Computed values

h-boron nitride, Al dopant on a B site, at the measured lattice, charge -1, spin 1/2, about Cs symmetry, nucleus: Al with 3 N at 1.78 to 1.79 Å, part of the defect, 2.42 Å from the atom with the most spin by PBEsol on HSE06 geometries (remark: this charge is never the stable one) => quadrupole coupling eQVzz/h of ²⁷Al 9.68 MHz, net spin on the atom (in its Voronoi cell) 0.225 electrons
an O vacancy with added F near the interface of amorphous HfO2 on amorphous SiO2, 2.0 Å into the amorphous HfO2 from interface 1 by HSE06 hybrid DFT (remark: one site in one model; the defect moves or rebonds away from this site; a lower structure may be missing; not checked against measurements) => passivation reaction energy (negative if exothermic) exchanging atoms with F2 molecules (Fermi level at mid-gap of amorphous HfO2) -4.68 eV, passivation reaction energy (negative if exothermic) from HF, releasing 1/2 H2 (Fermi level at mid-gap of amorphous HfO2) -1.77 eV
HfO2 (Pca21), F on O's site next to N on O's site, charge +1, spin 1/2, on the O site with 3 Hf at a mean 2.10 Å and the O site with 3 Hf at a mean 2.10 Å, about C1 symmetry, nucleus: O with 3 Hf at 2.03 to 2.15 Å, 2.81 Å from the atom with the most spin by HSE06 hybrid DFT (remark: the electron may be partly the host's own) => principal ¹⁷O hyperfine value (smallest in size) -5.35 MHz, principal ¹⁷O hyperfine value (middle in size) -5.44 MHz, principal ¹⁷O hyperfine value (largest in size) -17.2 MHz, core-polarization part of the isotropic ¹⁷O hyperfine coupling 3.00 MHz
reaction Ru(hfac)2(CO)2* → Ru(hfac)(CO)2* + hfac* on Ru(0001), hfac: hexafluoroacetylacetonate by RPBE//rev-vdW-DF2 (remark: the saddle is mainly another motion than the bond's breaking; the reactant is unbound in this method, so this means little; the top lies below the separated reactants or products) => activation barrier from the adsorbed reactant -0.03 eV
adsorbed Cu(CH3) on the Al/Cu-terminated (001) facet of the η2 phase of CuAl (lattice parameters a > c > b) by optB88-vdW//rev-vdW-DF2 (remark: the same calculation in rev-vdW-DF2 missed its lab check) => formation energy (against Cu(s), CH4(g) and H2(g)) 0.41 eV
reaction Ni(iPr-amd)2* → Ni(CH3CH(CH3)NC(CH2)NCH(CH3)CH3)(iPr-amd)* + H* on Ni/Si-terminated NiSi(111) precovered with 3.9 CH3 per nm², 1.54 nm² cell, iPr-amd: N,N'-diisopropylacetamidinate by rev-vdW-DF2 (remark: the surface itself rearranges; the layer rearranges into a higher form than its reference, and a lower one may exist) => C-H distance in the transition state (breaking bond) 1.77 Å, magnitude of the transition state's imaginary frequency (rigid slab) 643 cm-1, net Bader charge on the adsorbate in the transition state -1.93 e, zero-point correction to the forward barrier -0.08 eV
fluorinated (110)-oriented rutile SnO2 with a surface fluorine concentration of 9.3 atoms nm⁻², reaction Sn(dmae)* + 3 F* → Sn vacancy + SnF3(dmae)(g) (dmae = 2-dimethylaminoethoxide) at a top Sn atom (originally bonded to 5 O and 1 F), cell area 1.29 nm² by RPBE//r2SCAN+rVV10 (remark: not checked against measurements; a ligand is more a radical than an anion; a state may be metastable; its electronic state is in doubt; sensitive to the slab's thickness) => desorption energy of the etch product 2.71 eV
additional zinc atom in the amorphous W39Si23N38 matrix, initially placed in the largest voids and relaxed, averaged over sites by r2SCAN meta-GGA (remark: a learned potential made the glass) => Bader charge of Zn (at the easiest hop's saddle) 0.55 e, Bader volume of Zn (at the easiest hop's saddle) 12.2 Å³, magnetic moment of Zn (at the easiest hop's saddle) 0 μB, distance from Zn to its nearest atom (at the easiest hop's saddle) 2.03 Å
SiO2 on (001) silicon (model 3), Si dangling bond (backed by three Si, a centre of the Pb family) with added O near the interface, 0.9 Å from interface 1 on the Si side by HSE06 hybrid DFT (remark: one site in one model; the passivant also bonds to other atoms; its rebonding leaves an atom further out short of a bond) => net spin moment (charge state 0) 1 μB, length of the O atom's shortest bond, to Si (charge state 0) 1.640 Å, intrinsic atomic orbital (IAO) charge of the O atom (charge state 0) -0.89 e, largest Hirshfeld spin of one atom, on Si (charge state 0) 0.55 μB
aqueous-phase oxidation of GeH2F-SiH3 (a model cluster for SiGe) with H2O2 at the Ge-Si bond, 1 M etchant, +3 explicit H2O, multi-step oxidation by ωB97M-V/SMD//B3LYP-D4 (remark: this method missed its lab check; ωB97M-V's barriers for Ge and SiGe are far above those from measured etch rates) => Gibbs energy barrier at 25 °C (largest rise from the reactants or any minimum reached first) 108.6 kJ/mol, log10 of the Eyring rate per bond in s⁻¹ (25 °C, 1 mol/L of etchant) -6.2, log10 of the second-order Eyring rate constant per bond in L mol⁻¹ s⁻¹ (25 °C, dilute limit) -6.2
wurtzite AlN (P63mc), Hf on Al's site next to a vacancy of N, charge 0, spin 1, about Cs symmetry, nucleus: N with 4 Al at 1.90 to 1.93 Å and 1 Hf at 2.90 Å, 2.9 Å from the atom with the most spin by DD-PBE0 on HSE06 geometries => isotropic ¹⁴N hyperfine coupling a 10.8 MHz, axial ¹⁴N hyperfine coupling b (A∥ = a + 2b) 1.11 MHz, quadrupole coupling eQVzz/h of ¹⁴N 0.59 MHz, net spin on the atom (in its Voronoi cell) 0.061 electrons
monoclinic gallium(III) oxide, complex of a Ti dopant on a Ga site and an Al dopant on a Ga site, charge 0, spin 1/2, on the Ga site with 6 O at a mean 2.00 Å and the Ga site with 6 O at a mean 2.00 Å, about C1 symmetry, nucleus: O with 2 Ga at 1.82 to 1.93 Å and 1 Ti at 2.01 Å, 2.01 Å from the atom with the most spin by PBEsol on HSE06 geometries (remark: the sign means little, as η is near 1) => quadrupole coupling eQVzz/h of ¹⁷O -3.60 MHz